* NH2 on Ir(111) with 3.9 preadsorbed NH per nm², supercell area of 1.03 nm²: rev-vdW-DF2 (remark: the layer has a lower arrangement that the search missed; the search may have missed a lower arrangement of the layer) closest N(ads)–Ir(surf) contact 2.09 Å, nitrogen–hydrogen bond length in the adsorbate 1.02 Å